First-principles data

With r2SCAN ΔSCF, we obtain for an Al vacancy defect adjacent to a Ga-on-Al substitution in AlN (charge -3, atom: N with 2 Al at 1.78 Å and 1 Ga at 1.85 Å, 1.9 Å from the defect) (remark: such values missed their lab check) a N 1s XPS chemical shift relative to the defect-free host of -2.85 eV, an initial-state term of ΔEB(N 1s) (defective minus perfect crystal) of -2.62 eV and a final-state contribution to the N 1s core-level shift relative to the perfect crystal of -0.23 eV.